First-principles data

## O vacancy with added SH near the a-SiO2/a-InGaZnO4 interface, 1.3 Å into the a-InGaZnO4 from interface 1
HSE06 results
remark: one site in one model; the passivant doesn't stay bonded at the defect; includes a wider rearrangement of the stack; not checked against measurements
binding energy (positive if bound) relative to a free SH radical, charge +1 before and after: 3.75 eV

## Si dangling bond (backed by two Si and one O) with added SH near the interface of SiO2 on Si0.75Ge0.25(001) strained to Si, 0.8 Å deep in Si0.75Ge0.25, measured from interface 2
HISS results
remark: one site in one model; the site was built around H, so may be tight; a lower structure may be missing; not checked against measurements
binding energy (positive if bound) relative to a free SH radical, charge 0 before and after: 1.40 eV
binding energy (positive if bound) relative to a free SH radical, Fermi level at the VBM of Si0.75Ge0.25: 0.98 eV
E_b relative to an isolated SH radical (positive if bound), E_F at midgap of Si0.75Ge0.25: 1.40 eV
SH binding energy (positive = bound), free-radical reference, Fermi level at the bottom of the Si0.75Ge0.25 conduction band: 1.40 eV